crystal	symmetry	theory	net magnetic moment μ [μB/atom]
HfNiSb	F-43m	r²SCAN	0.0
PtTi5O12	F222	r²SCAN+U	0.0
AuTaN2	P-1	r²SCAN	0.0
YMnGe2	Cmcm	r²SCAN	0.0
VFeOsAl	F-43m	r²SCANh	0.0
LiCuMgSiS4	P21	r²SCAN	0.0
Mg2Ge3O8	C2/m	HSE	0.0
Ag2TeO4	Fd-3m	r²SCAN	0.0
CaSn3F12	P21	r²SCAN	0.0
MnTi3O7	P-1	r²SCAN	0.0
Mg2RhH6	Fm-3m	r²SCAN	0.0
CsMgPO4	Pnma	HSE	0.0
Mg4CdTe5	P3m1	r²SCAN+rVV10	0.0
α-Be3N2	-	HSE	0.0
B2SeS	P2/m	HSE	0.0
Nb3C2S2	P-3m1	r²SCAN	0.0